At the GGA-PBE level, MgBrF$_5$ (Imma) shows a magnetization M of 0.00 μB per atom.